Computed values

MgHg2S3 [No. 156], (11-20) slab, 8.2 Å thick by HSE06@PBE -> electron affinity 4.3 eV
NbTi3O8 [No. 10], neutral O vacancy (VO) (site 1 of 4), 24-atom simulation cell by GFN1-xTB (tight binding) -> density of states within about 0.4 eV of the Fermi level 0.568 states/eV per atom